GaAs, $\mathrm{Ga_{As}}$-$\mathrm{Te_{As}}$ pair, charge 0, spin 1/2, about Cs symmetry, nucleus: As with 4 Ga at 2.46 to 2.47 Å, 3.99 Å from the atom with the most spin | PBEsol on HSE06 geometries (remark: the isotropic part lacks core polarization; in a test radical the isotropic part was over 25% off the all-electron value) | isotropic ⁷⁵As hyperfine coupling a 43.9 MHz | axial ⁷⁵As hyperfine coupling b (A∥ = a + 2b) 21.5 MHz